DFT results

Calculations on Al2Ge2O7 (C2/c) with r2SCAN meta-GGA yield a heat capacity per unit mass at constant volume and 298 K of 0.588 J/(g K). Calculations on Er₃O₂F₅ (Pnma, No. 62) with r2SCAN meta-GGA yield a heat capacity per unit mass at constant volume and 298 K of 0.332 J/(g K). With r²SCAN+U, we obtain for Cd₂FeGeO₄ (P1, No. 1) a heat capacity per unit mass at constant volume and 298 K of 0.396 J/(g K). With r2SCAN meta-GGA, we obtain for SrSbF₅ (P2₁/c, No. 14) a heat capacity per unit mass at constant volume and 298 K of 0.505 J/(g K). With r²SCAN+rVV10, we obtain for FeOCl-type zirconium nitride bromide a heat capacity per unit mass at constant volume and 298 K of 0.332 J/(g K). Calculations on K2Cu(CO3)2 (Fdd2) with r2SCAN meta-GGA yield a heat capacity per unit mass at constant volume and 298 K of 0.702 J/(g K). Calculations on AuAlS₂ (gold aluminum sulfide) (R-3m, No. 166) with r2SCAN meta-GGA yield a heat capacity per unit mass at constant volume and 298 K of 0.302 J/(g K). With r2SCAN meta-GGA, we obtain for Sr₂Sn intermetallic (Pnma, No. 62) a heat capacity per unit mass at constant volume and 298 K of 0.250 J/(g K). Calculations on K₈TiAs₄ (potassium titanium arsenide) (Fd-3m, No. 227) with r²SCAN+rVV10 yield a heat capacity per unit mass at constant volume and 298 K of 0.475 J/(g K). Calculations on BaPt(BO3)2 (R-3) with r2SCAN meta-GGA yield a heat capacity per unit mass at constant volume and 298 K of 0.351 J/(g K). With r²SCAN+U, we obtain for Co₃B₇O₁₃I (R3c, No. 161) a heat capacity per unit mass at constant volume and 298 K of 0.556 J/(g K). With r2SCAN meta-GGA, we obtain for CaMg2WN4 (Pmn21) a heat capacity per unit mass at constant volume and 298 K of 0.441 J/(g K). Calculations on ZnNbO₃F (C2/m, No. 12) with r2SCAN meta-GGA yield a heat capacity per unit mass at constant volume and 298 K of 0.520 J/(g K). Calculations on Ba₅Tm₈Zn₄O₂₁ (barium thulium zinc oxide) (I4/m, No. 87) with r2SCAN meta-GGA yield a heat capacity per unit mass at constant volume and 298 K of 0.303 J/(g K). With r2SCAN meta-GGA, we obtain for ordered Mg₀.₂₅Zn₀.₇₅O (Cm, No. 8) a heat capacity per unit mass at constant volume and 298 K of 0.547 J/(g K). Calculations on Ti2Ru3As2 (R3m) with r2SCAN meta-GGA yield a heat capacity per unit mass at constant volume and 298 K of 0.292 J/(g K). With r2SCAN meta-GGA, we obtain for Gd₃MgAlS₇ (gadolinium magnesium aluminum sulfide) (P6₃, No. 173) a heat capacity per unit mass at constant volume and 298 K of 0.360 J/(g K). With r2SCAN meta-GGA, we obtain for YBiV₂O₈ (yttrium bismuth vanadium oxide) (I-4m2, No. 119) a heat capacity per unit mass at constant volume and 298 K of 0.429 J/(g K). Calculations on Cs3MnCl5 (I4/mcm) with r²SCAN+U+rVV10 yield a heat capacity per unit mass at constant volume and 298 K of 0.344 J/(g K). Calculations on kyawthuite (BiSbO4) (C2/c) with r2SCAN meta-GGA yield a heat capacity per unit mass at constant volume and 298 K of 0.295 J/(g K). Calculations on Zn(H2PO4)2·2H2O (P21/c) with r²SCAN+rVV10 yield a heat capacity per unit mass at constant volume and 298 K of 0.869 J/(g K). With r2SCAN meta-GGA, we obtain for HfFeIrAl intermetallic (F-43m, No. 216) a heat capacity per unit mass at constant volume and 298 K of 0.201 J/(g K). Calculations on CaNb₂O₆ (calcium metaniobate) (C2/m, No. 12) with r2SCAN meta-GGA yield a heat capacity per unit mass at constant volume and 298 K of 0.526 J/(g K). With r²SCAN+U, we obtain for Ni(BF4)F (C2/c) a heat capacity per unit mass at constant volume and 298 K of 0.759 J/(g K). Calculations on KBiTe₂ (potassium bismuth telluride) (R-3m, No. 166) with r²SCAN+rVV10 yield a heat capacity per unit mass at constant volume and 298 K of 0.195 J/(g K). With r2SCAN meta-GGA, we obtain for AgIn(SO₄)₂ (C2/m, No. 12) a heat capacity per unit mass at constant volume and 298 K of 0.482 J/(g K). With r2SCAN meta-GGA, we obtain for CaMgIn₄S₈ (calcium magnesium indium sulfide) (R3m, No. 160) a heat capacity per unit mass at constant volume and 298 K of 0.410 J/(g K). With r2SCAN meta-GGA, we obtain for InPO₄·2H₂O (P2₁/c, No. 14) a heat capacity per unit mass at constant volume and 298 K of 0.658 J/(g K). Calculations on Ba2InTiS5 (Cmc21) with r²SCAN+rVV10 yield a heat capacity per unit mass at constant volume and 298 K of 0.348 J/(g K). With r2SCAN meta-GGA, we obtain for ilmenite-type NaMgCl₃ a heat capacity per unit mass at constant volume and 298 K of 0.759 J/(g K). Calculations on BiGa₂AlSe₆ (bismuth gallium aluminum selenide) (C2/c, No. 15) with r²SCAN+rVV10 yield a heat capacity per unit mass at constant volume and 298 K of 0.276 J/(g K). Calculations on stannite-type CuZn₂InSe₄ with r2SCAN meta-GGA yield a heat capacity per unit mass at constant volume and 298 K of 0.304 J/(g K).